DFT results

| Formula | Symmetry | Case | Functional | Result | observed |
|---|---|---|---|---|---|
| Ag2BeSiO4 | Pc | - | r2SCAN | bulk elastic modulus 138 GPa | - |
| KAg<sub>23</sub>Ni<sub>7</sub>AuF<sub>48</sub> | P-1 | - | r2SCAN+U | density ρ 6.13 g cm⁻³ | - |
| Mn<sub>2</sub>Fe<sub>3</sub>Si<sub>5</sub> | P4/mnc | - | r2SCAN | density ρ 5.52 g cm⁻³; decomposition energy ΔE<sub>d</sub> (compound minus competing phases) 209 meV per atom; atomization energy per atom 4.50 eV atom⁻¹; DOS at the Fermi level 0.29 per eV per atom | - |
| weberite calcium pyroantimonate | - | H at an interstitial site (H<sub>i</sub>) | the study of a defect (r2SCAN, against HSE06's band edges, with one trapped carrier's self-interaction removed) | formation energy of the defect with the Fermi level at mid-gap, under growth conditions that favour it -0.12 eV | - |
| CaBiO<sub>2</sub>Cl | I4mm | - | r2SCAN+rVV10 | theoretical E<sub>g</sub> 2.71 eV | - |
| Sc8ZrN9 | I4/mmm | - | r2SCAN | theoretical E<sub>g</sub> 0.00 eV | - |
| NaBTeO<sub>5</sub> | C2/c | - | r2SCAN | volume per atom 10.2 Å³/atom | - |
| RbLuO<sub>2</sub> | P6<sub>3</sub>/mmc | - | r2SCAN | modulus of elasticity in shear 55 GPa; modulus of elasticity in tension 139 GPa | - |
| hexagonal diamond elemental silicon | P6<sub>3</sub>/mmc | - | r2SCAN | modulus of elasticity in shear 68 GPa; modulus of elasticity in tension 165 GPa | Si (Fd-3m): shear modulus 66.2 GPa, Young's modulus 163 GPa |
| calcium metatantalate (CaTa<sub>2</sub>O<sub>6</sub>) | Pmc2<sub>1</sub> | - | r2SCAN | bulk elastic modulus 133 GPa | - |
| Cs2InGaF6 | Fm-3m | - | r2SCAN | theoretical smallest direct band-gap energy E<sub>g</sub>,dir 4.60 eV | - |
| TiRuTe | F-43m | - | r2SCAN | modulus of elasticity in shear 59 GPa; modulus of elasticity in tension 159 GPa | - |
| tetragonal GeS2 | I-42d | - | HSE06 | theoretical smallest direct band-gap energy E<sub>g</sub>,dir 3.83 eV | - |
| Sr<sub>2</sub>Ca<sub>5</sub>Zn<sub>2</sub>As<sub>2</sub>Se<sub>6</sub> | P3m1 | - | r2SCAN+rVV10 | density ρ 4.30 g cm⁻³; decomposition energy ΔE<sub>d</sub> (compound minus competing phases) 141 meV per atom; atomization energy per atom 4.15 eV atom⁻¹; DOS at the Fermi level 0.20 per eV per atom | - |
| Mg<sub>4</sub>Ti<sub>15</sub>ReN<sub>20</sub> | P4/m | neutral N vacancy defect (Vac<sub>N</sub>) | r2SCAN | ΔM<sub>tot</sub> per vacancy 0.00 μ_B | - |
| Li<sub>2</sub>Ni<sub>2</sub>Ga<sub>3</sub> | R3m | - | r2SCAN | formation energy per atom -0.29 eV atom⁻¹ | - |
| Ca<sub>2</sub>ZnO<sub>3</sub> | Immm | - | r2SCAN | formation energy per atom -2.54 eV atom⁻¹ | - |
| K2Li4SrGe8Si16P24 | P4/m | - | r2SCAN | bulk elastic modulus 31 GPa | - |
| Ca<sub>2</sub>ZnTiO<sub>5</sub> | Pnma | - | r2SCAN+rVV10 | volume per atom 12.3 Å³/atom | - |
| L12 Pt<sub>3</sub>Al | - | (111) face | r2SCAN | r²SCAN adsorption energy E<sub>ads</sub> of molecularly adsorbed H<sub>2</sub>O -0.58 eV | - |
| Sr<sub>3</sub>LaSc<sub>8</sub>O<sub>16</sub> | Pm | (10-1) face | r2SCAN | surface energy σ 1.39 J/m^2 | - |
| alpha-quartz SiO2 | P3221 | - | r2SCAN+rVV10 | density ρ 2.71 g cm⁻³; decomposition energy ΔE<sub>d</sub> (compound minus competing phases) -378 meV per atom; atomization energy per atom 6.56 eV atom⁻¹ | density 2.65 g/cm³ (β-quartz (low-temperature, trigonal), 298 K), cohesive energy 6.41 eV per atom (α-quartz) |
| Os<sub>2</sub>SbP<sub>7</sub> | P1 | (100) face | r2SCAN+rVV10 | surface energy σ 0.97 J/m^2 | - |
| Li2MgNi3O8 | P63mc | - | r2SCAN | formation energy per atom -1.54 eV atom⁻¹ | - |